We ran r2SCAN meta-GGA on SiS2 (Pmna, orthorhombic) and found that its density is 2.08 g/cm3, its energy relative to competing phases is 14 meV per atom and its cohesive energy (E_coh) is 4.27 eV per atom. In experiments on SiS2 (Ibam), the cohesive energy is 4.21 eV per atom (heats of formation). In experiments on SiS2 (orthorhombic, Ibam), the density is 2.02 g/cm³.
We ran r2SCAN meta-GGA on Ra5Cl2F8 (R3m, rhombohedral) and found that its total magnetic moment per atom is 0.0 μ_B/atom.
We ran r2SCAN meta-GGA on Rh7Ga8H (P4mm, tetragonal) (spin-paired calculation) and found that its volume is 13 Å³ per atom.
When SiC: 4H-SiC with 1 N and 1 H added, structure 9fb516 is calculated with PBEsol, the relative energy (starting structure = 0) is -2.76 eV.
We ran r2SCAN meta-GGA on Nd4CdS5F4 (P4/nmm, tetragonal) and found that its volume is 19 Å³ per atom.
When the (0001) surface plane of Zr2AsS2 (R-3m, rhombohedral) is calculated with r2SCAN meta-GGA, the specific surface energy is 0.0 J m⁻².
When Sc incorporated on the Si sublattice in Al3SiCN3 (P3m1, trigonal) is calculated with the study of a defect (r2SCAN, against HSE06's band edges, with one trapped carrier's self-interaction removed), the defect formation energy E_f (EF at midgap, most favorable chemical potentials) is 2.51 eV, the defect-related photoluminescence (PL) peak energy is 2.82 eV and the defect capture barrier Eb (classical) is 3.68 eV.
When HfO2: monoclinic HfO2 with 1 Ag, 2 N and 1 H added, and 3 O removed, structure 924ab5 is calculated with PBEsol, the relative energy (starting structure = 0) is 0.46 eV.